Computed values

A-type lanthana, $\mathrm{H_{i}}$-$\mathrm{Al_{La}}$ pair, charge 0, spin 1/2, about C1 symmetry, nucleus: La with 7 O at 2.33 to 2.80 Å and 1 H at 2.69 Å, with the most spin
functional: PBEsol on HSE06 geometries
remark: this charge is never the stable one; the cell is far too small for this state; the isotropic part lacks core polarization
isotropic part of the ¹³⁹La hyperfine tensor: 56.1 MHz
axial component T of the ¹³⁹La A-tensor (A∥ = a$_{iso}$ + 2T): 10.3 MHz